[RPBE-D3(0) on r2SCAN+rVV10 geometries] one Br atom on free-standing monolayer h-BN with a single N vacancy, the relaxed defect's two sides differ, and one is called the upper (remark: barely checked against measurements): energy released on binding the free atom at its most stable site = 3.79 eV, energy relative to ½ Br2 (at its deepest site) = -2.67 eV, energy relative to an adatom on the pristine sheet (at its deepest site) = -3.31 eV
[harmonic transition-state theory on RPBE//rev-vdW-DF2] reaction Al(CH3CH(CH2)CH3)(Me-amd)* → Al(Me-amd)* + CH3CH(CH2)CH3* on Al-terminated θ-CuAl2(001), Me-amd: N,N'-dimethylacetamidinate: base-10 logarithm of the forward reaction rate constant in s⁻¹ at 200 °C = 4.1, base-10 logarithm of the forward reaction rate constant in s⁻¹ at 300 °C = 5.6, base-10 logarithm of the forward reaction rate constant in s⁻¹ at 400 °C = 6.6, log10(k_rev/s⁻¹) at 300 °C, per site at unit coverages = 7.2
[HSE06 on r2SCAN+rVV10 geometries] antipolar HfO2 (orthorhombic, Pbca, No. 61) with cation-site occupancies of 3.12% Gd and 3.12% Sc and a compensating O-site vacancy fraction of 1.56%, zero external stress, random alloy modelled by one Hf30GdScO63 SQS (remark: not checked against measurements): relative energy (polar Pca2_1 phase = 0) = -10.1 meV per formula unit
[PBE0-D3(BJ)//ωB97X-D3(BJ)] gas-phase ion-pair formation e⁻ + Ge(CH2Ph)Cl3 → Ge(CH2Ph)Cl2⁺ + Cl⁻ + e⁻ (remark: not checked against measurements): reaction threshold energy from thermochemistry at 0 K = 7.68 eV
[CCSD(T)//ωB97X-D3(BJ)] dissociative attachment process e + WF3(NH2) → F + WF2(NH2)⁻ in the gas phase (remark: not checked against measurements): reaction threshold energy from thermochemistry at 0 K = 4.39 eV
[vdW-DF2] SiF4 on clean TiN(100), molecular adsorption, coverage 0.86 nm⁻²: length of the shortest adsorbate-to-surface Si-N bond = 1.72 angstrom
[r2SCAN+rVV10] otherwise Cl-covered Si(001)-2×1, reaction SiHCl(g) → SiHCl* (addition to dangling bonds; the Si atom bridges the two sites) at the two atoms of one dimer (bare Si and bare Si), 2.36 nm² cell (remark: this method missed its lab check on barriers; no saddle was found): activation barrier (from the start of the path) = 0.00 eV
[r2SCAN meta-GGA] Al (Fm-3m), under a constant hydrostatic tension of 2 GPa, in shear on (111) along [11-2], other stresses relaxed, stress and strain counted from the hydrostatic state (remark: past the first instability in r2SCAN): d(Al–Al) (most elongated Al–Al bond, shear strain γ = 17.5%) = 3.133 angstrom, d(Al–Al) (most elongated Al–Al bond, shear strain γ = 19.2%) = 3.165 angstrom, d(Al–Al) (most elongated Al–Al bond, shear strain γ = 21%) = 3.202 angstrom, d(Al–Al) (most elongated Al–Al bond, shear strain γ = 24.5%) = 3.270 angstrom